compound	case	functional	remark	result
diamond (carbon)	Zn_{i} center, atoms exchanged with reservoirs of the pure elements	HSE06 hybrid DFT	a lower state may be missing; not converged with the cell's size; not checked against measurements	E_f(q = -1, EF = E_VBM) 21.64 eV
Mg at the coincidence interface of Rh(111) with two sheets of graphene	most compressed Rh site, substitutional, solute density 1 per 0.81 nm², matching ratio 13:16 surface cells, θ = 13.9°, graphene strain of -1.6% and -1.6%	r2SCAN+rVV10	not checked against measurements; an idealized interface, with no sites tried inside the graphene	E_seg relative to a substitutional site in bulk Rh (negative if bound) -0.33 eV
hydroxylated α-Al2O3(0001) (15.3 bridging OH/nm²)	band of the O-H stretch of weakly hydrogen-bonded OH bonded to two Al (the lower in wavenumber of 2 such; one mode per cell) at the reacting site before the step O-H* + O-SiMe2(NMe2)* → (O)2SiMe2* + HNMe2 (earlier: SiMe2(NMe2)2 binds at O-H and loses NMe2 as HNMe2), supercell cross-section 1.4 nm²	DFT (PBEsol)	not checked against measurements	surface-normal component of the infrared intensity per cell 29 km/mol
clean Co(0001)	surface Co atom (bonded to H and 9 Co, and to N of the adsorbate; 0.2 Å above the adsorbate-free surface's top heavy atom) beside the adsorbed product of the step NH3 → NH2* + H* (NH3 dissociates at a bond to H), surface concentration Γ = 1.19 nm⁻²	r2SCAN ΔSCF on r2SCAN+rVV10 geometries	its calibration, in a metal, may not carry over; the product may have lower forms; about the mean of a spin-split line	BE(Co 2p3/2) relative to the Fermi edge with single-line experimental calibration 778.41 eV
F-terminated Ge(111) (one F per surface Ge atom)	etch step (*Ge)3GeF + H(g) → (*Ge)2GeHF + *Ge• (H• breaking the Ge-Ge back bond), supercell cross-section 1.25 nm²	HSE06-D3(BJ)//r2SCAN+rVV10 with a ωB97M-V cluster correction	not checked against measurements; a structure isn't fully relaxed; its electronic state is in doubt	relative energy of the product (separated reactants = 0) -1.03 eV
clean Al(111)	ordered monolayer of the phosphonic acid C7H9O3P (R-PO(OH)2 → RPO3H* + ½ H2, R = benzyl), grafting density 4.15 molecules/nm², 2 per simulation cell	BEEF-vdW on rev-vdW-DF2 geometries	not checked against measurements	work function Φ of the uncoated substrate 4.27 eV
bare amorphous InGaZnO4	band of the rock of CH3 bonded to Al (the lower in wavenumber of 2 such; one mode per cell) at the reacting site after the step AlMe2* → AlMe* + Me* (earlier: AlMe3 monomer dissociates at its bond to Me), 1.2 nm² cell	r2SCAN+rVV10	not checked against measurements; one small patch, and a learned potential made the glass; the product may have lower forms	surface-normal component of the infrared intensity per cell 5.4 km/mol
CH2CH2OH(ads) on C6H6-precovered Mo(110) with a C6H6 areal density of 1.7 × 10^14 cm⁻²	cell cross-section 1.75 nm^2	r2SCAN+rVV10//rev-vdW-DF2	the same calculation in rev-vdW-DF2 missed its lab check on clean surfaces; the clean surface was searched harder than the layer; the clean surface's cell may differ in width	adsorption energy penalty vs. the clean surface (positive = weaker binding) 0.29 eV
amorphous In-Ga-Zn oxide (In:Ga:Zn = 3:2:1)	Ga atom (bonded to 5 O; 3.26 Å from the defect) at interstitial H (charge -1; as a hydroxyl; nearest metals Ga at 2.5 Å, Ga at 2.6 Å, Ga at 2.6 Å, In at 2.8 Å and In at 2.8 Å)	LAK on r2SCAN geometries	such values missed their lab check; a learned potential made the glass; it may ionize in a larger cell; metals trap two of the electrons, and in HSE06 such forms are almost never as stable as charge +1; includes a lasting rearrangement of the glass	⁷¹Ga C_Q -23.7 MHz
YF3(010) with one added YF3 unit	reaction Y* + F* + Al(CH3)3(g) → Y(CH3)* + AlF(CH3)2(g) at the added Y atom (originally bonded to 6 F), 1.66 nm² cell	r2SCAN+rVV10	not checked against measurements	energy change on ligand uptake 0.63 eV
non-crystalline In2O3	O atom (bonded to 4 In; 3.77 Å from the defect) at two interstitial H from a split H2 (charge 0; as one H on metal and a hydroxyl; the metals nearest to either H are In at 1.7 Å, In at 2.7 Å, In at 2.8 Å, In at 2.9 Å and In at 3.2 Å)	r2SCAN meta-GGA	such values missed their lab check; a learned potential made the glass; includes a lasting rearrangement of the glass	C_Q(¹⁷O) -1.72 MHz; quadrupolar asymmetry parameter ηQ 0.57
dissociation step *CH3C → *CH3 + *C on the (100) facet of Ir	-	RPBE//rev-vdW-DF2	-	energy barrier for the surface reaction from the adsorbed initial state 1.51 eV